ωB97X-D3(BJ) gives gaseous ZnF2⁻ (doublet, anion of: zinc difluoride) a zero-point energy of 0.068 eV.